rhombohedral YLa₃Ba₄Te₈ [R3̄m] was studied in r²SCAN+rVV10, where its electrons per atom (filled shells, Te 5s) equals 1.7, its band centre from the Fermi level (filled shells, Te 5s) equals -11.99 eV, its electrons per atom (filled shells, Te 5p) equals 4.9 and its band centre from the Fermi level (filled shells, Te 5p) equals -3.72 eV.
Ta2CuZn3 [P63/mmc] was studied in r²SCAN, where its mean Bader charge (Ta) equals 0.66 e, its mean Bader charge (Cu) equals -0.52 e and its mean Bader charge (Zn) equals -0.27 e.
Within r²SCAN, tetragonal Zr₂MgSc [P4/mmm] is found to have a theoretical band gap of 0.00 eV.
Within r²SCAN, orthorhombic Mo₆W₅Zr [Immm] is found to have a formation energy of -0.02 eV per atom.
Within r²SCAN+rVV10, trigonal RhPbCsCl₆ [P312] is found to have a volume of 33.8 Å³ per atom.
rhombohedral Eu₂BN₂Br [R3̄m] was studied in r²SCAN shifted to the HSE06 gap, where its theoretical onset above band gap equals 0.16 eV, its onset of direct absorption at 10 per μm equals 2.68 eV, its direct absorption at 589 nm equals 1.2 per μm and its efficiency of an ideal solar cell 0.5 μm thick by direct absorption equals 20.8 %.
Within r²SCAN, orthorhombic Zr₆AlN₄ [Cmcm] is found to have a states at the Fermi level per eV per atom of its element (Al 3p) of 0.13, a states at the Fermi level per eV per atom of its element (Zr 4d) of 0.55 and a states at the Fermi level per eV per atom of its element (N 2p) of 0.11.
hexagonal Sc₁₀As₃Se₃ [P6̄2m] was studied in r²SCAN, where its formation energy equals -1.22 eV per atom.
Within r²SCAN+U, monoclinic UCrCsO₆ [P2₁/c] is found to have a sizes of spin moments (with spin-orbit coupling, Cr) of 0.80 μB.
tetragonal NbSc₂Ge₂ [P4/mbm] was studied in r²SCAN, where its volume equals 18.8 Å³ per atom.
Within r²SCAN, trigonal Mg₂SrS₃ [P3̄m1] is found to have a volume of 20.7 Å³ per atom.
Within HSE06, monoclinic Ta₂Sr₃O₈ [C2/c] is found to have a theoretical band gap of 5.62 eV.
Within r²SCAN, orthorhombic IrSrO₄ [Cmc2₁] is found to have a net magnetic moment of 0.00 μB per atom.
FeNi5Pd6 [P2/m] was studied in r²SCAN, where its plasma frequency equals 5.54 eV, its rms Fermi velocity equals 3.95 ×10⁵ m/s, its resistivity times mean free path equals 9.50 ×10⁻¹⁶ Ω m², its lowest plasma frequency equals 5.41 eV, its highest plasma frequency equals 5.63 eV and its resistivity times mean free path along best axis equals 8.83 ×10⁻¹⁶ Ω m².
Within r²SCAN+U, monoclinic Zn₂MnP₂O₈ [P2₁/c] is found to have a largest spin moment within a sphere of 4.21 μB, a mean spin splitting in the top 1 eV of filled states of 0.011 eV, a mean spin splitting in the bottom 1 eV of empty states of 0.014 eV and a best other order less best altermagnet of 0.2 meV per magnetic atom.
maricite-type sodium manganese(II) phosphate was studied in r²SCAN+U, where its mean electron effective mass equals 0.50 electron masses.